First-principles data

Calculations on Li₂CdSiTe₂S₂ (space group C2, No. 5) with r2SCAN yield a ρ_calc of 3.93 g/cc, an energy above the lowest-energy combination of other phases of 55 meV per atom and a cohesion energy of 3.28 eV/atom.
Calculations on SrIr₃O₆ (space group C2/m, No. 12) with HSE06 yield a ρ_calc of 8.95 g/cc and an energy above the lowest-energy combination of other phases of 59 meV per atom.
Calculations on CsIn9As8Te2 (space group I-4m2) with r2SCAN yield a ρ_calc of 5.45 g/cc, an energy above the lowest-energy combination of other phases of 13 meV per atom and a cohesion energy of 2.97 eV/atom.
With r2SCAN+rVV10, we obtain for Li2Al2GeTe6 (space group I-42d) a ρ_calc of 4.49 g/cc, an energy above the lowest-energy combination of other phases of 38 meV per atom and a cohesion energy of 3.29 eV/atom.
Calculations on CeNb3O9 (space group Pna21) with r2SCAN yield a ρ_calc of 5.95 g/cc, an energy above the lowest-energy combination of other phases of -1 meV per atom and a cohesion energy of 6.88 eV/atom.
Calculations on BiIn₂Te₄ (space group I4/m, No. 87) with r2SCAN+rVV10 yield a ρ_calc of 6.30 g/cc, an energy above the lowest-energy combination of other phases of 78 meV per atom and a cohesion energy of 2.85 eV/atom.
With r2SCAN, we obtain for Ni₆Zn₃Al₂Ge₃ (space group Ia3̄, No. 206) a ρ_calc of 7.56 g/cc, an energy above the lowest-energy combination of other phases of 21 meV per atom, a cohesion energy of 4.00 eV/atom and a density of states at the Fermi level of 0.39 per eV per atom.
Calculations on GdScN₂ (space group R3̄m, No. 166) with r2SCAN yield a ρ_calc of 7.17 g/cc, a cohesion energy of 6.30 eV/atom and a density of states at the Fermi level of 0.019 per eV per atom.